Computed values

Compound  Symmetry  Case  Functional  Remark  Result
Ga₂O₃ in the amorphous phase  -  O atom (bonded to 3 Ga; 3.81 Å from the defect) at an O vacancy (charge +2; the missing O was bonded to 3 Ga; nearest metals Ga at 1.9 Å, Ga at 2.1 Å, Ga at 2.3 Å, Ga at 3.0 Å and Ga at 3.1 Å)  r²SCAN  such values missed their lab check; a learned potential made the glass; includes a lasting rearrangement of the glass  ¹⁷O quadrupole coupling C_Q (eQV_zz/h) 5.31 MHz; EFG asymmetry parameter η 0.67
Ti(cyclo[CCHCHCHCH]) adsorbed on Si-terminated TiSi(210) (axes b < c < a)  -  -  optB88-vdW//rev-vdW-DF2  the same calculation in rev-vdW-DF2 missed its lab check  ΔE_f (vs. Ti(s), CH₄(g), H₂(g)) 4.71 eV
a 4-atom Mg cluster on bare cubic TaN(100), distorted  -  lowest form found, unreacted with the surface  r2SCAN+rVV10  this method missed its lab check; a larger cell may hold a lower, longer shape; the program warned about an electronic state; the slab's magnetism may be an artefact; a soft, vacancy-free slab, unlike the real crystal  E_b/n relative to isolated adatoms (positive = attractive) 0.40 eV; energy required to detach a single atom from the cluster onto the bare surface as an isolated adatom 0.36 eV; formation energy per metal atom (reference: bulk metal) 0.09 eV; E_b = (E_slab + n E_atom − E_cluster/slab)/n 1.73 eV; binding energy relative to separate adsorbed clusters of 2 and 2 atoms (positive if bound) 0.44 eV
cyclo[C(CH3)CH2CH2CH2CH] adsorbed on Si-terminated ZrSi2(021) (axes c < a < b)  -  -  rev-vdW-DF2  this method missed its lab check  adsorption energy (negative values indicate binding) -1.07 eV; energy of formation from CH₄(g) and H₂(g) 4.17 eV
clean (110)-oriented RuAl surface  -  surface Ru atom (bonded to 6 Al and 4 Ru, and to F of the adsorbate; level with the adsorbate-free surface's top heavy atom) beside reacted XeF2 (split into Xe (on Ru), F (on Al) and F (on Al and Ru)), surface concentration Γ = 1.00 nm⁻²  r2SCAN ΔSCF on r2SCAN+rVV10 geometries  its lab check passed, but had no case like this; its calibration, in a metal, may not carry over; other products may be lower  Ru 3d5/2 XPS peak position on a Fermi-referenced binding-energy scale calibrated with one measured line 278.52 eV
gas-phase reaction WO2HCl → WO2 + HCl  -  -  PBE0-D3(BJ)  not checked against measurements  ΔH(298 K) of reaction 374.2 kJ/mol; reaction entropy change at 298 K, 1 bar 139 J/(mol K)
bare CoSi2(111), ending in a Si-Co-Si trilayer  -  O atom (bonded to C, and to Si and Co of the surface) of intact adsorbed HCHO, coverage 0.91 per nm²  r2SCAN ΔSCF on r2SCAN+rVV10 geometries  its lab check passed, but had no case like this  O 1s XPS peak position on a Fermi-referenced binding-energy scale calibrated with one measured line 531.45 eV
substitutional nitrogen impurity (N_O) in an amorphous oxide of Ga and Zn in the atomic ratio 2:1  -  on a threefold-coordinated O site with Ga neighbors at 1.84, 1.86 and 1.89 Å in the pristine host  r²SCAN  a learned potential made the glass; not checked against measurements, and a related check on crystals missed; the RPA puts such levels lower in energy; one site in one model  transition level ε(+1/-1) measured down from the CBM 1.12 eV
α-cristobalite SiO2(101) with 4.9 single silanols per nm²  -  N atom (in C6H16MoN3; bonded to H and Mo; accepting an H bond from O) of the adsorbed product of the step O-Mo(NtBu)2(NMe2)* → O-Mo(NtBu)(NMe2)(NH)* + Me2C=CH2 (earlier: Mo(NtBu)2(NMe2)2 binds at O-H and loses NMe2 as HNMe2), coverage 0.61 per nm²  r2SCAN+rVV10  the product may have lower forms  N-H bond distance 1.02 Å; N-Mo bond distance 1.78 Å; accepted H-bond length (H···acceptor, O donor) 1.79 Å; height h above the top non-H atom of the adsorbate-free slab 1.8 Å
surface reaction Ni(CH₂CHCH₂)(CH₂CHCH)_ads → Ni(CH₂CHCH₂)_ads + CH₂CHCH_ads on NiSi₂(111), Si termination  -  -  r2SCAN+rVV10//rev-vdW-DF2  the same calculation in rev-vdW-DF2 missed its lab check  activation energy (E_a) relative to the adsorbed reactant state 0.19 eV
cubic diamond (carbon)  -  substitutional Ti, charge -1, spin 1/2, about D2d symmetry, nucleus: Ti with 12 C at 1.85 to 2.58 Å, part of the defect and with the most spin  r2SCAN on HSE06 geometries  -  atomic spin population (Voronoi partitioning) 0.655 electrons
Nb(CH₃O)* + H* → Nb* + CH₃OH* step on the Si-terminated (101̄2) facet of NbSi₂  -  -  optB88-vdW//rev-vdW-DF2  this method puts whole depositions too far uphill; the surface itself rearranges  reaction energy with each species adsorbed separately 1.84 eV
β-MgPd₃  -  -  r2SCAN + Boltzmann transport with electron-phonon scattering  this method missed its lab check  phonon contribution to the electrical resistivity at 295 K 8.31 micro-ohm cm; carrier mean free path of the electrons at 295 K, as the ρλ product over the electron-phonon resistivity 9.89 nm
HCN adsorbed on Si-terminated IrSi(011) (axes b < a < c)  -  -  detailed balance with unit sticking on r2SCAN+rVV10//rev-vdW-DF2  the same calculation in rev-vdW-DF2 missed its lab check on binding energies  log10 of the rate constant for desorption in s⁻¹ at 200 °C 0.9; log10 of the rate constant for desorption in s⁻¹ at 300 °C 3.7; log10 of the rate constant for desorption in s⁻¹ at 400 °C 5.6
clean (110) surface of tungsten  -  reaction SiMe(NMe2)3 → C7H20N3Si* + H* (by C-H scission; SiMe(NMe2)3 = tris(dimethylamino)(methyl)silane), supercell area of 1.13 nm²  optB88-vdW//r2SCAN+rVV10  r2SCAN+rVV10 missed its lab check on barriers; a lower path may exist  energy barrier with respect to the adsorbed state 0.46 eV; E_TS − E(separated reactants) -1.09 eV
InGaZnO4  P2/m  vacancy of In, with its cations ordered, on the In site with 6 O neighbours at a mean 2.19 Å, net spin 2 μB at charge -1 and 1 μB at charge -2  DD-r2SCAN  one charge is never the lowest (negative U); from an extrapolated curve; such barriers missed their lab check, and real ones can be far lower  classical electron capture barrier at charge -1 from the configuration coordinate diagram 0.12 eV; height of the crossing point above the initial-state minimum in the configuration coordinate diagram, hole capture at q = -2 0.17 eV
an O vacancy near the interface of amorphous HfO2 on amorphous In2O3  -  2.4 Å into the amorphous In2O3 from interface 1, total charge +2, reaction: H in the O vacancy + H on a nearby anion → the vacancy + H2  r2SCAN + transition-state theory with a kT/h prefactor  one path at one site in one model; may include a change elsewhere in the stack; not checked against measurements  log10 k_r (s⁻¹, ZPE-corrected, T = 125 °C) 10.5; log10 k_r (s⁻¹, ZPE-corrected, T = 400 °C) 11.7
wurtzite GaN with Ca on 16.7% of the cation sites and Nb on 8.33% of the cation sites  -  stress-free, one quasi-random Ga36Ca8Nb4N48 cell  DFT-LDA  the same calculation in HSE06 missed its lab check  theoretical band gap (counting any defect levels) 1.3 eV
H⁺-consuming reaction of aqueous [SbCl(OH)₅]⁻ with Cl⁻ yielding [SbCl₂(OH)₄]⁻ + H₂O  -  -  ωB97M-V/SMD//B3LYP-D4 with 12 explicit outer waters  not checked against measurements, and ωB97M-V/SMD's mean absolute error on binding constants is 1.8 log units  log K at 25 °C -0.3; standard molar Gibbs energy of reaction at 25 °C 1.6 kJ/mol
acac* + HCOOH* → Hacac* + HCOO* on Ir(211)  -  Hacac: acetylacetone (enol), acac: acetylacetonate  RPBE//rev-vdW-DF2  not checked against measurements  reaction energy with each species adsorbed separately -0.46 eV
non-crystalline In–Ga–Zn oxide with [In]:[Ga]:[Zn] = 4:1:1  -  In atom (bonded to 5 O at 2.07 to 2.27 Å), defect-free quenched configuration #1  r2SCAN with semicore states  such values missed their lab check, which had only other elements; a learned potential made the glass  C_Q(¹¹⁵In) 254 MHz
HN(CH₃)₂ adsorbed on the Mo(321) surface  -  -  detailed balance with unit sticking on rev-vdW-DF2  this method missed its lab check on binding energies  log10 of the rate constant for desorption in s⁻¹ at 200 °C 2.2; log10 of the rate constant for desorption in s⁻¹ at 300 °C 4.6; log10 of the rate constant for desorption in s⁻¹ at 400 °C 6.3
non-crystalline In–Ga–Zn oxide with [In]:[Ga]:[Zn] = 1:2:1  -  In atom (bonded to 5 O; 3.02 Å from the defect) at interstitial H (charge -1; as H on metal; nearest metals Ga at 1.7 Å, In at 2.1 Å, In at 2.4 Å, Zn at 2.8 Å and In at 3.0 Å)  LAK on r2SCAN geometries  such values missed their lab check, which had only other elements; a learned potential made the glass; usually not the lowest form at this charge; includes a lasting rearrangement of the glass  C_Q(¹¹⁵In) 275 MHz
tetragonal niobium trialuminide (Al₃Nb)  I4/mmm  Nb self-interstitial, Al3Ti-type (D0_22), interstitial void site, not a split interstitial, lowest-energy configuration found  RPBE + dilute-defect thermodynamics with r2SCAN vibrations  not checked against measurements  log10 of the equilibrium defect concentration per lattice site at 400 °C in the stoichiometric crystal -46.4; log10 of the equilibrium defect concentration per lattice site at 400 °C with 0.2 at.% excess Al -55.3; log10 of the equilibrium defect concentration per lattice site at 400 °C with 0.2 at.% excess Nb -39.6
OH/H-terminated Si(100)-(2×1) (one of each per dimer, all OH on the same side of the dimer row)  -  Si atom (in a molecule with no bond to the surface; bonded to N and 3 C) of intact adsorbed SiMe3(NMe2), surface concentration Γ = 0.85 nm⁻²  r2SCAN ΔSCF on r2SCAN+rVV10 geometries  not checked against measurements  ΔBE(Si 2p3/2) vs. Si bonded to N and 3 C in Me3SiNMe2(g) -0.41 eV; initial-state part of the Si 2p3/2 shift (relative to Si bonded to N and 3 C in gaseous SiMe3(NMe2)) 0.64 eV; final-state (screening) part of the Si 2p3/2 shift (relative to Si bonded to N and 3 C in gaseous SiMe3(NMe2)) -1.05 eV
one additional O atom incorporated in an amorphous W₃₆Si₁₄N₅₀ matrix  -  in one cell, at the most stable site, with nearby atoms Si 1.63, W 2.02, W 2.21 Å away, without zero-point energy  RPBE on rescaled r2SCAN geometries  not checked against measurements; a learned potential made the glass  energy change per atom on dissolving from triplet O₂ gas into the most stable site -3.60 eV
amorphous In-Ga-Zn oxide (In:Ga:Zn = 1:3:6)  -  Zn atom (bonded to 4 O; 3.68 Å from the defect) at interstitial H (charge -1; as H on metal; nearest metals Zn at 1.6 Å, Zn at 1.7 Å, Zn at 2.7 Å, Zn at 3.0 Å and Zn at 3.0 Å)  LAK on r2SCAN geometries  such values missed their lab check; a learned potential made the glass; usually not the lowest form at this charge  C_Q(⁶⁷Zn) 21.5 MHz
gas-phase dissociative electron attachment e⁻ + ZnMe(NSi2H6) → Zn(NSi2H6) + CH3⁻  -  -  ωB97M-V//ωB97X-D3(BJ)  not checked against measurements  thermodynamic threshold energy at 0 K 3.23 eV
polar orthorhombic HfO₂ (space group 29) with a cation-site Si fraction of 6.25%  -  +1% biaxial strain relative to the polar phase's (001) plane, lowest-energy orientation for this phase, one Hf₃₀Si₂O₆₄ SQS cell  r²SCAN  not checked against measurements  smallest of the three pseudocubic lattice parameters 4.979 Å; intermediate pseudocubic lattice parameter 5.047 Å; longest pseudocubic axis 5.351 Å
gas-phase ion-pair formation e⁻ + SiH2(NMe2) → SiH(NMe2)⁺ + H⁻ + e⁻  -  -  B2GP-PLYP-D3(BJ)//ωB97X-D3(BJ)  not checked against measurements  thermodynamic threshold energy at 0 K 9.55 eV
RuO(EtCp) adsorbed on Ru(10-11)  -  -  r2SCAN+rVV10//rev-vdW-DF2  the same calculation in rev-vdW-DF2 missed its lab check  formation energy taking Ru(s), CH₄(g), H₂O(g) and H₂(g) as the reference states 5.58 eV
trigonal tantalum hemicarbide (Ta₂C)  P3̄m1  bound H–vacancy pair, with the vacancy on the C site,, H coordinated by 6 Ta  PBEsol on rescaled r2SCAN geometries  not checked against measurements  E_b of interstitial H to the vacancy (no ZPE, E_b > 0 for attraction) 0.35 eV; energy released when the vacancy captures an interstitial H atom (positive if exothermic, with r²SCAN zero-point correction) 0.41 eV